First-principles data

V_O + 2H near the interface of a-Al2O3 on bixbyite In2O3(001), 4.7 Å into the bixbyite In2O3 from interface 1 by DFT-HSE06 (remark: one site in one model; the passivant doesn't stay bonded at the defect; not checked against measurements) → binding energy (positive if bound) relative to 2 separate atoms of interstitial H 7.3 Å into the bixbyite In2O3 (Fermi level at the VBM of bixbyite In2O3) -0.95 eV, binding energy (positive if bound) relative to 2 separate atoms of interstitial H 7.3 Å into the bixbyite In2O3 (Fermi level at mid-gap of bixbyite In2O3) -0.95 eV